First-principles data

ordered Mg0.5Zn0.5SnO2 (space group Imm2, #44) | rev-vdW-DF2 | formation energy -1.6 eV per atom
ordered LaAl0.5In0.5O3 (space group R-3, #148) | MS2 (remark: doubtful: it includes the strain energy of another functional's geometry) | formation energy -3.1 eV per atom
H2K2Te (space group C2/c, #15) | AM05 | formation energy -0.7 eV per atom
Hf4V2Ge5 (space group Ibam) | PET-OMat-S (machine-learned potential) | formation energy -0.6 eV per atom
ordered AlSeBr0.25Cl0.25I0.5 (space group P1, #1) | vdW-DF2 | formation energy -1.1 eV per atom
C12H4N2O2 (space group P-1, #2) | PBEsol+D3(BJ) (remark: doubtful: it includes the strain energy of another functional's geometry) | formation energy 0.1 eV per atom
MgZrAu (space group P-62m) | MS0 (remark: doubtful: it relaxed to a cell whose proportions differ from the given one's by over 8%) | formation energy -0.6 eV per atom
GeMn5 (space group P-62m, #189) | RPA@r2SCAN | formation energy 0.0 eV per atom